With r2SCAN+rVV10, we obtain for WC (11-20) (P-6m2) grown on NbPd3 (112) (I4/mmm) a work per unit area to separate the interface into two free surfaces of 5.04 J/m^2, a closest atomic contact across the interface of 2.25 Å and a junction contact potential of -0.239 eV.
Calculations on Fm-3m SrS(100) on C2/m Ga2O3(100) with r2SCAN+rVV10 yield a work per unit area to separate the interface into two free surfaces of 0.514 J/m^2, a closest atomic contact across the interface of 2.58 Å and an interface dipole of -0.833 eV.
With r2SCAN+rVV10, we obtain for BeO (0001)B (P63mc) grown on CaSnO3 (0001) (R-3), fit 2 a work per unit area to separate the interface into two free surfaces of 1.93 J/m^2, a closest atomic contact across the interface of 1.58 Å and an interface dipole of 1.92 eV.
Calculations on SnO2 (110) (P42/mnm) grown on InOF (011) (Fddd) with r2SCAN+rVV10 yield a work per unit area to separate the interface into two free surfaces of 1.53 J/m^2, a closest atomic contact across the interface of 1.97 Å and an interface dipole of 0.598 eV.
Calculations on MoTe2 (001) (P21/m) grown on K3Sb (0001) (P63/mmc) with r2SCAN+rVV10 (remark: this method failed a lab check: work of separation) yield a work per unit area to separate the interface into two free surfaces of 0.439 J/m^2.
Calculations on LiZnN (110) (F-43m) grown on MgB7 (010) (Imma) with r2SCAN+rVV10 yield a work per unit area to separate the interface into two free surfaces of 2.55 J/m^2, a closest atomic contact across the interface of 1.49 Å and an interface dipole of -0.0809 eV.
Calculations on P-3m1 SnSe2(0001) on P63/mmc InGaO3(0001) with r2SCAN+rVV10 yield a work per unit area to separate the interface into two free surfaces of 0.251 J/m^2, a closest atomic contact across the interface of 3.17 Å and an interface dipole of -0.224 eV.
With r2SCAN+rVV10, we obtain for KLaO2 (0001) (R-3m) grown on RbNdO2 (0001) (R-3m), fit 3 a work per unit area to separate the interface into two free surfaces of 1.48 J/m^2, a closest atomic contact across the interface of 2.87 Å and an interface dipole of 0.176 eV.
Calculations on rock salt-structured CaO (001) with a Ce (001) overlayer with r2SCAN+rVV10 (remark: this method failed a lab check: a work of adhesion's change between two substrates) yield a reversible work per unit area to separate the interface into two free surfaces of 0.920 J/m^2, a min(W_sep, 2γ_metal) of 0.917 J/m^2 and a contact angle of 112 degrees.
With r2SCAN+rVV10, we obtain for CaF2 (110) (Fm-3m) grown on OsAl2 (101) (I4/mmm) a work per unit area to separate the interface into two free surfaces of 0.910 J/m^2, a closest atomic contact across the interface of 1.81 Å and an interface dipole of -2.52 eV.
With r2SCAN+rVV10, we obtain for NaMgF3 (001) (Pnma) grown on LaAlO3 (10-14) (R-3c) a work per unit area to separate the interface into two free surfaces of 2.31 J/m^2, a closest atomic contact across the interface of 1.95 Å and an interface dipole of -0.256 eV.
Calculations on Fm-3m CoSi2(110) on P63mc AlN(11-20) with r2SCAN+rVV10 (remark: this method failed a lab check: work of separation) yield a work per unit area to separate the interface into two free surfaces of 2.38 J/m^2.
With r2SCAN+rVV10, we obtain for ZrO2 (111) (Fm-3m) grown on AuI (001) (P42/ncm) a work per unit area to separate the interface into two free surfaces of 0.261 J/m^2, a closest atomic contact across the interface of 3.13 Å and an interface dipole of 0.0240 eV.
Calculations on PbS (100) (Fm-3m) grown on PbSe (100) (Fm-3m) with r2SCAN+rVV10 yield a work per unit area to separate the interface into two free surfaces of 0.717 J/m^2, a closest atomic contact across the interface of 2.99 Å and an interface dipole of 0.0441 eV.
Calculations on BaO2 (001) (I4/mmm) grown on SiGe (110) (F-43m) with r2SCAN+rVV10 yield a work per unit area to separate the interface into two free surfaces of 1.22 J/m^2, a closest atomic contact across the interface of 1.57 Å and an interface dipole of -0.249 eV.
Calculations on P42/mnm MoO2(101) on Pmc21 AlGaN2(100) [wurtzite (11-20)] with r2SCAN+rVV10 (remark: this method failed a lab check: work of separation) yield a work per unit area to separate the interface into two free surfaces of 2.92 J/m^2.